Computed values

Formula	Symmetry	Functional	Result
Cs2CeF6	P-3m1	r²SCAN	5p-projected electron count per Cs site in the occupied bands 5.9; mean energy of the filled cesium 5p states measured from the valence band edge -4.07 eV; 5d-projected electron count per Ce site in the occupied bands 1.2; mean energy of the filled cerium 5d states measured from the valence band edge -1.64 eV; 4f-projected electron count per Ce site in the occupied bands 0.8; mean energy of the filled cerium 4f states measured from the valence band edge -0.67 eV
Ca2Fe3O8	P-1	r2SCAN+U	3d-projected electron count per Fe site in the occupied bands 5.6; mean energy of the filled iron 3d states measured from the valence band edge -5.48 eV; 2p-projected electron count per O site in the occupied bands 5.0; mean energy of the filled oxygen 2p states measured from the valence band edge -2.63 eV
ordered Ba0.5Ca0.5HPO4	P2_1/c	r²SCAN	5p-projected electron count per Ba site in the occupied bands 6.0; mean energy of the filled barium 5p states measured from the valence band edge -10.16 eV; 1s-projected electron count per H site in the occupied bands 0.4; mean energy of the filled hydrogen 1s states measured from the valence band edge -7.68 eV; 3p-projected electron count per P site in the occupied bands 1.1; mean energy of the filled phosphorus 3p states measured from the valence band edge -4.75 eV
Ti3SnB	P6_3/mmc	r²SCAN	3d-projected electron count per Ti site in the occupied bands 2.9; occupied Ti 3d band centre relative to E_F -1.84 eV; 5s-projected electron count per Sn site in the occupied bands 1.4; occupied Sn 5s band centre relative to E_F -8.20 eV; 5p-projected electron count per Sn site in the occupied bands 3.2; occupied Sn 5p band centre relative to E_F -3.04 eV
TiNbO4	P-1	r2SCAN+U	3d-projected electron count per Ti site in the occupied bands 2.1; mean energy of the filled titanium 3d states measured from the valence band edge -3.31 eV; 4d-projected electron count per Nb site in the occupied bands 2.5; mean energy of the filled niobium 4d states measured from the valence band edge -6.20 eV; 2p-projected electron count per O site in the occupied bands 4.9; mean energy of the filled oxygen 2p states measured from the valence band edge -4.91 eV
Fe7Ni5P4	P1	r²SCAN	3d-projected electron count per Fe site in the occupied bands 6.8; occupied Fe 3d band centre relative to E_F -2.76 eV; 3d-projected electron count per Ni site in the occupied bands 8.9; occupied Ni 3d band centre relative to E_F -2.41 eV; 3p-projected electron count per P site in the occupied bands 3.9; occupied P 3p band centre relative to E_F -5.92 eV
K2PbNpCl8	P2/m	r2SCAN+U	3p-projected electron count per K site in the occupied bands 6.0; mean energy of the filled potassium 3p states measured from the valence band edge -11.85 eV; 6s-projected electron count per Pb site in the occupied bands 2.0; mean energy of the filled lead 6s states measured from the valence band edge -6.15 eV; 6p-projected electron count per Pb site in the occupied bands 1.1; 6d-projected electron count per Np site in the occupied bands 2.1
BaEuAl4O8	P-31m	r²SCAN	3p-projected electron count per Al site in the occupied bands 0.7; mean energy of the filled aluminum 3p states measured from the valence band edge -7.79 eV; 2p-projected electron count per O site in the occupied bands 5.2; mean energy of the filled oxygen 2p states measured from the valence band edge -6.79 eV
Ca2Zn4Ga3Sn	P-4m2	r²SCAN	3d-projected electron count per Zn site in the occupied bands 10; occupied Zn 3d band centre relative to E_F -7.57 eV; 4s-projected electron count per Ga site in the occupied bands 1.5; occupied Ga 4s band centre relative to E_F -6.38 eV; 4p-projected electron count per Ga site in the occupied bands 3.2; occupied Ga 4p band centre relative to E_F -2.58 eV
BiRhO3	Cmcm	r²SCAN	2p-projected electron count per O site in the occupied bands 4.9; mean energy of the filled oxygen 2p states measured from the valence band edge -4.41 eV
RbAuUSeS2	Cmcm	r2SCAN+rVV10	4p-projected electron count per Rb site in the occupied bands 6.0; mean energy of the filled rubidium 4p states measured from the valence band edge -11.39 eV; 5d-projected electron count per Au site in the occupied bands 9.5; mean energy of the filled gold 5d states measured from the valence band edge -4.33 eV; 6d-projected electron count per U site in the occupied bands 2.4; 5f-projected electron count per U site in the occupied bands 2.9
Ag2UO2(SeO3)2	P21/c	r²SCAN	4d-projected electron count per Ag site in the occupied bands 9.9; mean energy of the filled silver 4d states measured from the valence band edge -1.27 eV; 6d-projected electron count per U site in the occupied bands 1.7; mean energy of the filled uranium 6d states measured from the valence band edge -4.28 eV; 5f-projected electron count per U site in the occupied bands 2.6; mean energy of the filled uranium 5f states measured from the valence band edge -2.54 eV